Calculated properties

| Crystal | Case | Method | Remark | CBM depth below vacuum [eV] |
|---|---|---|---|---|
| Zr2S3Se | sheet | HSEsol | - | 5.14 |
| titanium tin sulfide (TiSnS<sub>4</sub>) | freestanding sheet, biaxial strain ε<sub>∥</sub> = +1.2% | PBE | - | 6.35 |
| ordered WS<sub>0.5</sub>Se<sub>1.5</sub> | freestanding sheet | PBEsol | doubtful | 3.74 |
| ZrPtS2Se2 | sheet, +3% uniaxial strain in its plane, at right angles to a shortest lattice vector, other dimensions held | PBE | doubtful | 4.83 |